Calculated properties

Crystal	Symmetry	Functional	Calculated minimum direct band gap [eV]
Mg3Be2Se2Te3	Imm2	optPBE-vdW	2.222